{"formula": "Zr3InCN", "sg": "P-3m1", "case": "neutral Zr vacancy (next to 3 C), 36-atom cell, from the pure elements", "xc": "r2SCAN+D3(BJ)-ATM", "formation energy [eV]": 5.48}
{"formula": "Zr6GaBi", "sg": "No. 200", "case": "germanium incorporated on the gallium sublattice (Ge_Ga), 1/4 substitution", "xc": "GGA-PBEsol", "substitution energy [eV]": -0.31}
{"formula": "Ce4TeSe3F4", "sg": "No. 107", "xc": "SevenNet-0 (machine-learned potential)", "transverse speed of sound in a polycrystal [km/s]": 2.025, "elastic Debye temperature [K]": 244.3}
{"formula": "IrPTe", "sg": "Pmn21", "case": "(100) surface, 9.6 Å film", "xc": "TM", "surface energy [J/m²]": 1.58}
{"formula": "Ba2HfFeO6", "sg": "No. 225", "case": "neutral oxygen vacancy defect (Vac_O), cell size N_atoms = 30", "xc": "HSE", "density of states within about 0.4 eV of the Fermi level [states/eV per atom]": 0.094, "spin polarisation near the Fermi level [%]": 98.59, "net spin moment of the cell [μB]": 14, "largest spin moment on one atom [μB]": 4.065}
{"formula": "CaY2Te3", "sg": "P-3m1", "xc": "SevenNet-0 (machine-learned potential)", "formation energy [eV per atom]": -1.46}
{"formula": "Ga3AlP2Sb2", "sg": "No. 156", "case": "(11-20) surface, 8.2 Å thick film", "xc": "r²SCAN", "electron affinity [eV]": 3.78}
{"formula": "KClF2", "sg": "No. 166", "case": "(11-20) surface, 6.5 Å thick film", "xc": "SCAN+rVV10", "ionization potential [eV]": 6.41}
{"formula": "ZrCo2Al", "sg": "Fm-3m", "case": "Ga substituting for Al, 1 in 8", "xc": "PBEsol+DMFT", "largest lasting moment of a d shell in the paramagnet [μB]": 0.419, "largest instantaneous moment of a d shell [μB]": 1.443}
{"formula": "PbSnSe2", "sg": "P4/nmm", "case": "Cl substituting for Se (next to 1 Pb and 5 Sn), 12.5% Cl", "xc": "GGA-PBEsol", "lattice constant a [Å]": 4.289, "lattice constant c [Å]": 12.08, "mean distance from the doped site to its 6 nearest neighbours [Å]": 3.061, "change in volume per atom [%]": 1.883}
{"formula": "TlPO3", "sg": "No. 14", "case": "(001) surface, 12.1 Å thick film", "xc": "r2SCAN+rVV10", "electron affinity [eV]": 2.50}
{"formula": "MnCrIr6", "sg": "No. 187", "xc": "LDA (VWN)", "net magnetic moment [μB per atom]": 0.27}
{"formula": "kesterite-type Cu2ZnSnS4", "case": "lead incorporated on the zinc sublattice (Pb_Zn), 1/4 substitution", "xc": "DD-RSH-CAM", "computed widest gap near the Fermi level [eV]": 0.944, "computed gap between filled and empty levels [eV]": 0.944}
{"formula": "NbPt", "case": "(100) film, ≈9 Å thick, Nb → Ti substitution at the outermost Nb sites", "xc": "GGA-PBEsol", "density of states within about 0.2 eV of the Fermi level [states/eV per atom]": 1.344}
{"formula": "CoPd2Ni", "sg": "No. 65", "case": "manganese incorporated on the nickel sublattice (Mn_Ni), 1/8 substitution", "xc": "GGA-PBEsol", "density of states within about 0.4 eV of the Fermi level [states/eV per atom]": 1.314, "spin polarisation near the Fermi level [%]": -62.72, "net spin moment of the cell [μB]": 29.19, "largest spin moment on one atom [μB]": 3.561}
{"formula": "LaZnAsN", "sg": "No. 186", "case": "(11-20) surface, 6.0 Å thick film", "xc": "HSE", "computed band gap [eV]": 0.00}
{"formula": "BaMgAg", "sg": "No. 62", "case": "(001) surface, 17.9 Å thick film", "xc": "rev-vdW-DF2", "remark": "doubtful: it includes the strain energy of another functional's geometry", "surface energy [J/m²]": 0.62}
{"formula": "GaS", "sg": "R-3m", "case": "Hf substituting for Ga, 1 in 14", "xc": "r2SCAN+D3(BJ)", "lattice constant a [Å]": 3.637, "lattice constant c [Å]": 22.45, "mean distance from the doped site to its 4 nearest neighbours [Å]": 2.495, "change in volume per atom [%]": -0.675}
{"formula": "BaCoTe2O8", "sg": "C2/m", "case": "(100) surface, 8.5 Å film", "xc": "r²SCAN", "electron affinity [eV]": 5.01}
{"formula": "Ag2In", "sg": "No. 187", "case": "neutral indium vacancy defect (Vac_In) (site 3 of 3), cell size N_atoms = 48", "xc": "EV93", "remark": "doubtful", "density of states within about 0.4 eV of the Fermi level [states/eV per atom]": 0.251}
{"formula": "Ti2Pd9Al", "sg": "P4/mmm", "case": "Pb substituting for Al, 1 in 4", "xc": "r²SCAN", "density of states within about 0.4 eV of the Fermi level [states/eV per atom]": 0.384}
{"formula": "Heusler MgNi2In", "sg": "No. 225", "xc": "GGA-PBEsol", "density of states within about 0.2 eV of the Fermi level [states/eV per atom]": 0.584, "mean Fermi velocity [10⁵ m/s]": 5.829}
{"formula": "La2RuN3", "sg": "No. 71", "xc": "HSE", "density of states within about 0.4 eV of the Fermi level [states/eV per atom]": 0.408}
{"formula": "Mg4Ir2GeSi", "sg": "No. 187", "case": "bismuth incorporated on the germanium sublattice (Bi_Ge), 1/4 substitution", "xc": "r²SCAN", "lattice constant a [Å]": 4.277, "lattice constant c [Å]": 8.745, "mean distance from the doped site to its 3 nearest neighbours [Å]": 2.605, "change in volume per atom [%]": 2.229}
{"formula": "YPt3P", "sg": "I4mm", "xc": "PET-OMAD-S (machine-learned potential)", "lowest optical phonon at the zone centre (negative if imaginary) [cm⁻¹]": 86.44}
{"formula": "YNiAl4", "sg": "P21/m", "xc": "optB88-vdW", "density of states within about 0.4 eV of the Fermi level [states/eV per atom]": 0.313}
{"formula": "GaAlTeS", "sg": "No. 156", "case": "antimony incorporated on the tellurium sublattice (Sb_Te), 1/9 substitution", "xc": "MACE-MPA-0 (machine-learned potential)", "remark": "doubtful: it includes the strain energy of another functional's geometry", "substitution energy [eV]": 0.92}
{"formula": "Sr2Ti2Sb2OF2", "sg": "No. 139", "xc": "r²SCAN", "density of states within about 0.4 eV of the Fermi level [states/eV per atom]": 0.334}
{"formula": "Sc3Rh2Ag", "sg": "P4/mmm", "xc": "PET-OMat-S (machine-learned potential)", "shear modulus (Hill average) [GPa]": 47.52, "Young's modulus (Hill average) [GPa]": 124.2, "elastic constant C11 [GPa]": 186.4, "elastic constant C12 [GPa]": 75.51, "elastic constant C13 [GPa]": 75.13, "elastic constant C33 [GPa]": 148.7}
{"formula": "Ca2LaFeO6", "sg": "No. 148", "case": "manganese incorporated on the iron sublattice (Mn_Fe), 1/4 substitution", "xc": "r²SCAN", "remark": "not the ground state; doubtful", "net spin moment of the cell [μB]": 11.09}
{"formula": "ZnAl3", "sg": "No. 12", "xc": "GGA-PBEsol", "density of states within about 0.4 eV of the Fermi level [states/eV per atom]": 0.376}
{"formula": "Zn8CdSe9", "sg": "Cm", "case": "middle pair", "xc": "HSEsol", "remark": "doubtful: it includes the strain energy of another functional's geometry", "interaction energy of the pair (negative for attraction) [eV]": -0.052}